Simulation summary

r²SCAN gives defect complex of an oxygen vacancy and an added hydrogen atom near the a-HfO2/a-Al2O3 heterointerface (0.1 Å deep in a-Al2O3, measured from interface 1) (remark: one site in one model; a metastable level in HSE06; the glass itself may hold the carrier; the same calculation in HSE06 missed its lab check) a defect level (+1/0) above E_V of a-HfO2 of 3.93 eV and a defect level (0/-1) above E_V of a-HfO2 of 3.84 eV.
r²SCAN predicts that the V_Ti–N complex in RuTi [Pm-3m, no. 221] (1 Ru and 4 Ti around N, after a single Ru atom has migrated from its regular site to one normally occupied by Ti) has a N vibrational energy ħω (lowest of three modes, frozen host lattice) of 66 meV, a second-lowest of the three local vibrational mode energies of N (host atoms fixed) of 70 meV and a ħω_max of the three N modes (fixed host) of 72 meV.
r²SCAN-D4//ωB97X-D3(BJ) predicts that the product complex of the gas-phase reaction Hf(CH3O)(MeCp)2(CH3) + Si(NH2)4 → Hf(CH3O)(MeCp)(CH3)(NH2) + Si(NH2)3(cyclo[C(CH3)CHCHCHCH]) (singlet; second reactant: a molecular model of an amino group; surface modeled: silicon nitride) (remark: not checked against measurements) has an enthalpy relative to the separated reactants at 298 K of 54.8 kJ mol⁻¹.
HSE06 on r²SCAN geometries predicts that an H atom (neighbours Ga at 1.74 Å (which has 3 O), Ga at 1.74 Å (3 O); nearest O at 2.64 and 2.65 Å) at an O vacancy holding one H (charge +1; as H on metal; the missing O was bonded to 2 Ga and 1 Zn; nearest metals Ga at 1.9 Å, Ga at 2.0 Å, Zn at 2.6 Å, Zn at 3.0 Å and Zn at 3.4 Å) in amorphous Ga-Zn-O with Ga:Zn = 1:5 (remark: such values missed their lab check, which had only other elements; a learned potential made the glass) has a C_Q(²H) of 0.061 MHz and a quadrupole asymmetry parameter η of 0.45.
r²SCAN gives O diffusion along the coincidence interface of Mo(110) with N-terminated wurtzite AlN(000-1) (domain-matched at 6:5 surface unit cells, 19.5° twist, AlN carrying strains of 1.4% and -0.6%) (remark: this method missed its lab check; an idealized interface) a diffusion activation energy along [-111], including any defect formation of 2.15 eV and a diffusion activation energy along [1-12], including any defect formation of 2.15 eV.
r²SCAN+rVV10 predicts that h-BN-like ZnS with 25% Ca substitution on the cation sublattice, layers constrained to be planar (stress-free, Zn36Ca12S48 SQS supercell, one configuration) has an effective number of nearest neighbors of Zn of 3.5, an average first-shell bond length of Zn of 2.346 Å, an effective number of nearest neighbors of Ca of 4.8, an average first-shell bond length of Ca of 2.706 Å, an effective number of nearest neighbors of S of 3.5 and an average first-shell bond length of S of 2.405 Å.
GGA-PBEsol gives a step kink (step edge ∥ [1-11]) on the (110) surface of RuAl (ruthenium monoaluminide) [Pm-3m, no. 221] (unreconstructed (6 5 -2) vicinal slab, 8.6 Å between kinks, 8.0 Å terraces, kink with a deficit of 0.5 Al atoms relative to the crystal and its terraces, 12-fold coordinated Ru (neighbours within 3.09 Å)) an outward displacement from the bulk position normal to the vicinal surface of 0.16 Å, an average relative bond-length change Δd/d_bulk of 0.7 % and a mean energy of the filled d states (E_F set to zero) of -2.25 eV.
B3LYP-D4/C-PCM with no outer waters predicts that the uncharged aqueous species [La(C6H4O2)(OH)(H2O)4] (distorted pentagonal bipyramidal, singlet, ligand bound by 2 phenolic O; ligand, in any protonation state: catecholate) has a maximum harmonic vibrational wavenumber of 3871 cm⁻¹.
r²SCAN predicts that an O atom (bonded to 3 In and 1 Zn; 2.89 Å from the defect) at an O vacancy holding two H (charge 0; as two H on metals; the missing O was bonded to 3 In; nearest metals In at 2.1 Å, In at 2.2 Å, In at 2.2 Å, In at 3.0 Å and In at 3.4 Å) in amorphous 4:1:1 indium-gallium-zinc oxide (remark: such values missed their lab check; a learned potential made the glass) has a ¹⁷O quadrupole coupling C_Q (eQV_zz/h) of -2.78 MHz and a quadrupole asymmetry parameter η of 0.26.
DD-PBE0 on HSE06 geometries predicts that an Al-on-Hf substitution neighboring a Nb-on-Hf substitution (AlHf–NbHf) in monoclinic hafnium dioxide (charge -1, spin 1/2, about C1 symmetry, nucleus: Nb with 7 O at 2.02 to 2.25 Å, part of the defect and with the most spin) has a Voronoi spin population of the atom of 0.753 electrons.
r²SCAN+rVV10 predicts that (0001)-oriented wurtzite Ga0.67Sc0.33N between short-circuited carbon-terminated TaC(111) electrodes (8-cation-layer film, minority cations ordered in zigzag chains, NaCl-type TaC electrodes strained to the film's lattice, monodomain, sharp interfaces) (remark: not checked against measurements) has an internal electric field along the film normal (positive along the polarization) of 1.8 MV/cm.
LAK on r²SCAN geometries predicts that an O atom (bonded to 2 In and 2 Zn at 1.97 to 2.17 Å) in amorphous 1:1:2 indium-gallium-zinc oxide (defect-free, melt-quenched sample 7) (remark: such values missed their lab check; a learned potential made the glass; the sign means little, as η is near 1) has a ¹⁷O quadrupole coupling C_Q (eQV_zz/h) of -1.53 MHz.
PBEsol on HSE06 geometries predicts that Si on La's site next to interstitial O in hexagonal La2O3 [P-3m1] (charge 0, spin 1/2, about C1 symmetry, nucleus: La with 8 O at 2.40 to 2.80 Å, 2.79 Å from the atom with the most spin, mean of 2 alike) (remark: this charge is never the stable one; the isotropic part lacks core polarization) has an isotropic hyperfine constant a_iso of ¹³⁹La of -14.8 MHz and an anisotropic ¹³⁹La hyperfine coupling constant b (A∥ = a + 2b) of -1.02 MHz.
PBEsol on HSE06 geometries predicts that an As-on-N substitution neighboring a Mn-on-Ga substitution (AsN–MnGa) in wurtzite gallium mononitride [P63mc, no. 186] (charge -1, spin 5/2, about C3v symmetry, nucleus: Ga with 4 N at 1.96 to 1.98 Å, 5.66 Å from the atom with the most spin) (remark: the isotropic part lacks core polarization) has a gallium-69 contact hyperfine constant of -1.30 MHz and an anisotropic part (A∥ − a_iso)/2 of the ⁶⁹Ga hyperfine interaction of 0.27 MHz.
LAK ΔSCF on r²SCAN geometries predicts that an O atom (neighbours Zn at 1.99 Å (which has 5 O), In at 2.18 Å (5 O), In at 2.24 Å (5 O), In at 2.26 Å (6 O)) in amorphous 2:1:2 indium-gallium-zinc oxide (defect-free, melt-quenched sample 6) (remark: not checked against measurements; a learned potential made the glass) has a ΔE_B(O 1s) with respect to the pristine-film O average of -0.11 eV.
rev-vdW-DF2//r²SCAN+rVV10 predicts that the etch step *NbBr2 + *Br → NbBr3(g) (the Nb is an adatom, and takes Br from the terrace) on Nb(110) with 0.8 Br per nm² on its terrace (1.23 nm² cell) (remark: not checked against measurements; a higher saddle may lie on the way; the open-shell product is less sure) has an overall barrier including desorption (largest rise from any state to a later one) of 6.12 eV.